Calculated properties

| Formula | System | Method | Remark | Result |
|---|---|---|---|---|
| diffusion of subsurface Cl toward the Si-terminated tetragonal MoSi<sub>2</sub>(112) surface | 1.2 × 10¹⁴ Cl atoms/cm², migration from the most favorable site 2.15–4.3 Å deep to the most favorable one no deeper than 2.15 Å | BEEF-vdW on rescaled rev-vdW-DF2 geometries | not checked against measurements; metastable, as a structure with a displaced host atom lies over 1 eV lower; the saddle leads to a state with a displaced host atom; not the effective barrier, as the route passes a lower minimum that would trap the atom | transition-state energy relative to the initial state, excluding zero-point energy 0.26 eV |
| (0001) surface of β-Si<sub>3</sub>N<sub>4</sub> terminated by NH<sub>2</sub> (6.0 nm⁻²) and NH (6.0 nm⁻²) | etch step (*N)2(*NH)SiH + HCl(g) → (*N)2(*NH)SiCl + H2(g) (HCl replacing H), periodic slab with a lateral area of 1.50 nm² | transition-state theory on HSE06-D3(BJ)//r2SCAN+rVV10 | r2SCAN+rVV10 missed its lab check on barriers; a higher saddle may lie on the way | log10 reaction rate (s⁻¹ per free site, from gas, 1 Torr, 250 °C) -5.7; log10 reaction rate (s⁻¹ per free site, from gas, 1 Torr, 600 °C) -2.1 |
| gaseous TiCpH3 | name: (cyclopentadienyl)trihydridotitanium | binary-encounter-Bethe (BEB) theory on G0W0 levels//ωB97X-D3(BJ) | not checked against measurements | peak electron-impact total ionization cross section (TICS) 16.9 Å²; energy of the electron-impact ionisation cross-section maximum 72 eV |
| slab of Ge(111) whose top-layer atoms are each capped with one H | etch step (*Ge)GeH3 + HCl(g) → *GeH + GeH3Cl(g) (HCl breaking the last Ge-Ge back bond), periodic slab with a lateral area of 1.25 nm² | transition-state theory on RPBE//r2SCAN+rVV10 | r2SCAN+rVV10 missed its lab check on barriers | log10 reaction rate (s⁻¹ per free site, from gas, 1 Torr, 25 °C) -28.1; log10 reaction rate (s⁻¹ per free site, from gas, 1 Torr, 250 °C) -15.1; log10 reaction rate (s⁻¹ per free site, from gas, 1 Torr, 600 °C) -8.0 |
| α-cristobalite SiO<sub>2</sub>(101) slab terminated by 4.9 single Si–OH groups per nm² of surface | etch step (*O)SiF3 + HF(g) + MeOH(g) → *OH + CH3OH(g) + SiF4(g) (HF breaking the last Si-O back bond, with MeOH as the proton's relay; once the site has reacted with 2 HF), periodic slab with a lateral area of 1.63 nm² | HSE06-D3(BJ)//r2SCAN+rVV10 with a ωB97M-V cluster correction | not checked against measurements | ΔE<sub>ads</sub> of the co-adsorbed reactant pair (negative if favorable) -1.19 eV; ΔE (separated reactants → separated products) -0.02 eV; energy change on forming the adsorbed products from the separated reactants -1.12 eV; total desorption energy of the two gaseous products 1.11 eV |
| rutile (TiO<sub>2</sub>) | Ag replacing Ti, charge 0, spin 1/2, about D2h symmetry, nucleus: O with 2 Ti at 1.92 to 2.01 Å and 1 Ag at 2.01 Å, 2.01 Å from the atom with the most spin, mean of 4 alike | hybrid DFT (HSE06) | this charge is never the stable one | ¹⁷O principal hyperfine coupling constant (smallest in magnitude) -6.12 MHz; principal component of A(¹⁷O) with the second-largest magnitude -6.55 MHz; oxygen-17 hyperfine interaction tensor eigenvalue farthest from zero -25.9 MHz; core contribution to the ¹⁷O Fermi contact term 5.07 MHz |
| single W adatom on a coherently strained Ir bilayer on a substrate of Rh(111) | - | RPBE | the same calculation in r2SCAN+rVV10 missed its lab check on metal adatoms; the added element's arrangement is assumed | adatom binding energy relative to the free atom (negative = bound) -6.250 eV |
| amorphous In-Ga oxide (In:Ga = 3:1) | O atom (bonded to 2 In and 2 Ga at 1.87 to 2.45 Å), defect-free, quenched sample 6 | r2SCAN with semicore states | such values missed their lab check; a learned potential made the glass | C_Q(¹⁷O) 2.95 MHz |
| hydroxylated (010) face of beta-Ga<sub>2</sub>O<sub>3</sub> bearing 5.8 terminal and 5.8 bridging OH groups per square nanometer | C atom (in C8H26HfN4; bonded to 3 H and N; one of 8 alike) of reacted Hf(NMe2)4 (turned into C8H26HfN4 (with H2 from the slab, on O)), surface coverage 0.73 nm⁻² | r2SCAN+rVV10 | other products may be lower | smallest bonded C–H distance 1.09 Å; max. C-H bond distance 1.10 Å; bonded C–N distance 1.45 Å; height above the topmost non-hydrogen atom of the adsorbate-free surface 2.6 Å |
| C_O + F near the interface of amorphous HfO<sub>2</sub> on amorphous InGaZnO<sub>4</sub> | d<sub>int</sub> = 0.9 Å (in a-InGaZnO<sub>4</sub>, from interface #1) | DFT (r2SCAN) | one site in one model; includes a wider rearrangement of the stack; its depth differs with its charge; an unsure charge correction; not checked against measurements | binding energy with respect to atomic F (positive = exothermic binding) at E<sub>F</sub> = E<sub>V</sub> of amorphous InGaZnO<sub>4</sub> 4.54 eV; energy released on binding a free F atom, with the Fermi level at mid-gap of amorphous InGaZnO<sub>4</sub> 5.30 eV |
| an adlayer of CH3C on Al-terminated NiAl(100) | 1.0 nm² cell | rev-vdW-DF2 | not checked against measurements | integral formation energy per adsorbate at 1.0 nm⁻², CH<sub>4</sub>(g)/H<sub>2</sub>(g) references 1.39 eV; integral formation energy per adsorbate at 2.0 nm⁻², CH<sub>4</sub>(g)/H<sub>2</sub>(g) references 1.42 eV; integral formation energy per adsorbate at 3.0 nm⁻², CH<sub>4</sub>(g)/H<sub>2</sub>(g) references 1.57 eV; integral formation energy per adsorbate at 4.0 nm⁻², CH<sub>4</sub>(g)/H<sub>2</sub>(g) references 1.77 eV; integral formation energy per adsorbate at 5.0 nm⁻², CH<sub>4</sub>(g)/H<sub>2</sub>(g) references 1.86 eV; integral formation energy per adsorbate at 6.0 nm⁻², CH<sub>4</sub>(g)/H<sub>2</sub>(g) references 1.94 eV |
| Br<sub>2</sub>-induced oxidation in water of the Ga–Sb linkage in a GaCl<sub>2</sub>(H<sub>2</sub>O)–SbH<sub>2</sub> cluster representing GaSb | with 3 extra water molecules treated explicitly, 1 mol L⁻¹ etchant, oxidation via a multistep mechanism | B3LYP-D4/C-PCM | this method missed its lab check; a deeper minimum may come first, from which it would be higher; rough, as its top isn't a saddle; the metal has fewer neighbors than in many solids, so may react far more easily than its film; the metal may hold too few waters; ωB97M-V's barriers on metals are below measured ones | free energy rise between the two structures that determine the ωB97M-V barrier (25 °C) 9.9 kJ/mol |
| zinc blende Ge<sub>0.5</sub>Si<sub>0.5</sub> | W replacing Ge, modeled as ordered, q = -2 defects at 1E20/cm³, no phonon scattering by electrons or holes | r2SCAN + T-matrix and Boltzmann transport | this method missed its lab check on dopants that give free carriers; the real, disordered material conducts heat much less well | mean phonon-defect scattering rate at 0.5 THz (force-constant perturbation only) 0.018 ns⁻¹; mean phonon-defect scattering rate at 1 THz (force-constant perturbation only) 0.28 ns⁻¹; mean phonon-defect scattering rate at 1.5 THz (force-constant perturbation only) 1.4 ns⁻¹; mean phonon-defect scattering rate at 2 THz (force-constant perturbation only) 6.1 ns⁻¹; mean phonon-defect scattering rate at 3 THz (force-constant perturbation only) 71 ns⁻¹; mean phonon-defect scattering rate at 4 THz (force-constant perturbation only) 38 ns⁻¹ |
| CuCl(110) | ligand transfer Cl* + Sn(acac)2 → acac* + SnCl(acac), which hands acac to a top Cu atom (originally bonded to 3 Cl), 1.60 nm² cell | ωB97M-V//r2SCAN+rVV10 | not checked against measurements; the whole slab distorted, so it may not be the real surface | energy of reaction from isolated reactants to desorbed products, with the surface in its most stable structure found 0.33 eV |
| gas-phase ligand exchange SiH(CH3)3 + Si(CH3)3(N(CH3)2) → SiH(CH3)2(N(CH3)2) + Si(CH3)4 | - | transition-state theory with Eckart tunneling on ωB97M-V//ωB97X-D3(BJ) | not checked against measurements | log10 P<sub>rxn</sub> (per collision, T = 100 °C, high-pressure limit) -39.8; log10 P<sub>rxn</sub> (per collision, T = 200 °C, high-pressure limit) -33.1; log10 P<sub>rxn</sub> (per collision, T = 300 °C, high-pressure limit) -28.7; log10 P<sub>rxn</sub> (per collision, T = 400 °C, high-pressure limit) -25.6 |
| clean Si(001)-2×1 | band of the wag of GeH2 bonded to Ge (mixed with the rock of GeH2 bonded to Ge; the lower in wavenumber of 2 such; one mode per cell) at the reacting site after the step Ge2H6(g) → Ge2H5* + H* (at the two atoms of one dimer (bare Si and bare Ge)), 2.4 nm² cell | rev-vdW-DF2 | the product may have lower forms | ω<sub>harm</sub> 462 cm-1 |